Q: What does r2SCAN give for Rb₂CmNb₂O₇ in Cmcm, No. 63?
A: The formation energy E_f calculated with spin–orbit coupling (SOC) is -2.824 eV per atom and the density of states at the Fermi level with spin-orbit coupling is 0.08 per eV per atom.

Q: What does r2SCAN give for MnCmOTe2 in C2/m?
A: The formation energy E_f calculated with spin–orbit coupling (SOC) is -1.660 eV per atom and the density of states at the Fermi level with spin-orbit coupling is 0.22 per eV per atom.

Q: What does r2SCAN give for Ra2LuCmO6 in Fm-3m?
A: The formation energy E_f calculated with spin–orbit coupling (SOC) is -3.077 eV per atom and the density of states at the Fermi level with spin-orbit coupling is 0.30 per eV per atom.

Q: What does r2SCAN give for Cm₆ZrO₁₂ in R3̄, No. 148?
A: The formation energy E_f calculated with spin–orbit coupling (SOC) is -3.448 eV per atom and the density of states at the Fermi level with spin-orbit coupling is 0.47 per eV per atom.

Task: estimate the r2SCAN result for Cm₄NiRh₃ in Pmm2, No. 25.
Answer: formation energy E_f calculated with spin–orbit coupling (SOC) -0.683 eV per atom and density of states at the Fermi level with spin-orbit coupling 0.46 per eV per atom

Q: What does r2SCAN give for CmCuZnAs₂ in P3m1, No. 156?
A: The formation energy E_f calculated with spin–orbit coupling (SOC) is -0.741 eV per atom and the density of states at the Fermi level with spin-orbit coupling is 0.04 per eV per atom.

Task: estimate the r2SCAN result for Cm₃ReN₆ in Cmc2₁, No. 36.
Answer: formation energy E_f calculated with spin–orbit coupling (SOC) -1.012 eV per atom and density of states at the Fermi level with spin-orbit coupling 0.39 per eV per atom

Task: estimate the r2SCAN result for Ba₂PdCmO₆ in Fm3̄m, No. 225.
Answer: formation energy E_f calculated with spin–orbit coupling (SOC) -2.384 eV per atom and density of states at the Fermi level with spin-orbit coupling 0.29 per eV per atom

Q: What does r2SCAN give for Na₃CmO₄ in Fmmm, No. 69?
A: The formation energy E_f calculated with spin–orbit coupling (SOC) is -2.152 eV per atom.

Task: estimate the r2SCAN result for PdCm₂O₄ in Cmce, No. 64.
Answer: formation energy E_f calculated with spin–orbit coupling (SOC) -2.677 eV per atom and density of states at the Fermi level with spin-orbit coupling 0.48 per eV per atom

Task: estimate the r2SCAN result for MnCmSe₃ in Cmcm, No. 63.
Answer: formation energy E_f calculated with spin–orbit coupling (SOC) -1.382 eV per atom and density of states at the Fermi level with spin-orbit coupling 0.27 per eV per atom

Task: estimate the r2SCAN result for BaCm(PO4)2 in C2/c.
Answer: formation energy E_f calculated with spin–orbit coupling (SOC) -2.899 eV per atom and density of states at the Fermi level with spin-orbit coupling 0.44 per eV per atom

Q: What does r2SCAN give for CeCm₅N₆ in C2/m, No. 12?
A: The formation energy E_f calculated with spin–orbit coupling (SOC) is -1.601 eV per atom and the density of states at the Fermi level with spin-orbit coupling is 0.24 per eV per atom.

Q: What does r2SCAN give for CmPd₃ in Pm3̄m, No. 221?
A: The formation energy E_f calculated with spin–orbit coupling (SOC) is -0.831 eV per atom and the density of states at the Fermi level with spin-orbit coupling is 0.27 per eV per atom.

Task: estimate the r2SCAN result for Ba₂CmTiO₆ in Fm3̄m, No. 225.
Answer: formation energy E_f calculated with spin–orbit coupling (SOC) -3.211 eV per atom and density of states at the Fermi level with spin-orbit coupling 0.39 per eV per atom

Q: What does r2SCAN give for CmAuAl₄Ge₂ in R3̄m, No. 166?
A: The formation energy E_f calculated with spin–orbit coupling (SOC) is -0.495 eV per atom and the density of states at the Fermi level with spin-orbit coupling is 0.19 per eV per atom.

Q: What does r2SCAN give for Am₂CmN₃ in P3̄m1, No. 164?
A: The formation energy E_f calculated with spin–orbit coupling (SOC) is -1.467 eV per atom and the density of states at the Fermi level with spin-orbit coupling is 1.03 per eV per atom.

Q: What does r2SCAN+rVV10 give for CsAuCmTe3 in Cmcm?
A: The formation energy E_f calculated with spin–orbit coupling (SOC) is -1.039 eV per atom and the density of states at the Fermi level with spin-orbit coupling is 0.43 per eV per atom.